Calculated properties

- α-cristobalite SiO$_2$(101) surface with 4.9 single silanol groups per nm², band of the Si-O stretch of OH bonded to Si (mixed with the bend of OH bonded to Si; motion of the slab's own bonds; 3 modes per cell) at the reacting site before the step Hf-O-H* + ZrCl4 → Hf-O-ZrCl3* + HCl (earlier: HfCl4 binds at O-H and loses Cl as HCl, then H2O replaces the grafted group's Cl with OH, releasing HCl (three times)), 1.6 nm² cell: r2SCAN+rVV10 mean length of the stretching bonds 1.619 Å, Cartesian force constant between the bond's two atoms (along the bond) 27.6 eV/Å², share of the named motion in the band 59 %
- H_i in amorphous InGaZnO$_4$ with a low mass density of 5.24 g/cm³, 168-atom sample no. 2: DFT-HSE06 (remark: a learned potential made the glass; the activation energy is too high, to judge by measurements) long-range migration barrier from the deepest site (charge +1) 1.14 eV
- Lu-Nb co-doped m-HfO$_2$ (P21/c), 6.25 cat% Lu and 6.25 cat% Nb, stress-free, one quasi-random Hf28Lu2Nb2O64 cell: DFT-HSE06 (remark: not checked against measurements) shortest edge of the pseudocubic cell 5.129 Å, middle edge of the pseudocubic cell 5.177 Å, longest edge of the pseudocubic cell 5.307 Å
- an isolated pair of neutral Ar and Cd atoms, lowest electronic state found, spin-unrestricted: scalar-relativistic r2SCAN expectation value of S² (1.3 Å apart) 0.00, expectation value of S² (1.4 Å apart) 0.00, expectation value of S² (1.5 Å apart) 0.00, expectation value of S² (1.6 Å apart) 0.00, expectation value of S² (1.8 Å apart) 0.00, expectation value of S² (2 Å apart) 0.00
- the reaction MoF5* + Si* → MoF4* + SiF* on Si-terminated hexagonal MoSi2(10-11): harmonic transition-state theory on RPBE//rev-vdW-DF2 (remark: the surface itself rearranges; further bonds break past the saddle) log10 of the forward rate constant in s⁻¹ (200 °C, per site at unit coverages) 2.9, log10 of the forward rate constant in s⁻¹ (300 °C, per site at unit coverages) 4.7, log10 of the forward rate constant in s⁻¹ (400 °C, per site at unit coverages) 6.0, log10 of the backward rate constant in s⁻¹ (300 °C, per site at unit coverages) -1.6
- amorphous indium gallium oxide with an atomic In:Ga ratio of 1:5, O atom (bonded to 3 Ga; 3.76 Å from the defect) at interstitial H (charge +1; as a hydroxyl; nearest metals Ga at 2.4 Å, Ga at 2.5 Å, In at 2.5 Å, Ga at 2.8 Å and Ga at 2.9 Å): HSE06 on r2SCAN geometries (remark: such values missed their lab check; a learned potential made the glass) quadrupole coupling C_Q of ¹⁷O 6.16 MHz
- Cu(dmap)2 adsorbed on Al-terminated θ-CuAl2(001) precovered with 1.6 dmap per nm², 1.83 nm² cell, dmap: 1-dimethylamino-2-propoxide: RPBE//rev-vdW-DF2 (remark: the same calculation in rev-vdW-DF2 missed its lab check on clean surfaces; the layer rearranges into a higher form than its reference, and a lower one may exist) adsorption energy (negative if bound) -1.03 eV, change in adsorption energy from the clean surface (positive if weaker) 1.65 eV
- clean Cu(111) surface, bis(ethylcyclopentadienyl)ruthenium adsorbed on a full inhibitor layer of hexanethiol (bound by HexSH → C6H13S* + ½ H2; 6.1 per nm²), 1.48 nm² cell: rev-vdW-DF2//r2SCAN+rVV10 (remark: not checked against measurements) molecular adsorption energy (negative if bound) -0.38 eV
- bare TiSi$_2$(001) in the C54 phase, reaction MoCl5 → MoCl5* (between the inhibitors) at a full inhibitor layer of butylphosphonic acid (bound by BuPO3H2 → PC4H10O3* + H*; 3.8 per nm²), 1.57 nm² cell: optB88-vdW//r2SCAN+rVV10 (remark: not checked against measurements; the slab has a lower form; the top may be a constrained point on the way into the layer) transition-state energy (relative to the separated reactants) -1.55 eV
- gas-phase dissociative ionization e⁻ + Si(iBu)Cl2 → Si(iBu)Cl⁺ + Cl + 2 e⁻: B2GP-PLYP-D3(BJ)//ωB97X-D3(BJ) (remark: not checked against measurements) thermochemical threshold energy at 0 K 11.44 eV
- ferroelectric orthorhombic hafnium dioxide, $\mathrm{K_{i}}$, with the pure elements as reservoirs: DFT-HSE06 (remark: a lower state may be missing; not checked against measurements) formation energy with Fermi level in mid gap 6.41 eV, most stable charge with Fermi level in mid gap 1 e, formation energy with Fermi level at valence band top (charge +1) 3.37 eV, formation energy with Fermi level at valence band top (charge 0) 8.18 eV
- bare TiN(100) slab, reaction APTES → C9H22NO3Si* + H* (by C-H scission, with the H going to the surface's N; APTES = (3-aminopropyl)triethoxysilane), 1.16 nm² cell: rev-vdW-DF2//r2SCAN+rVV10 (remark: r2SCAN+rVV10 missed its lab check on barriers; crowded by its periodic images) activation barrier (from the adsorbed state) 1.30 eV, transition-state energy (relative to the separated reactants) -1.22 eV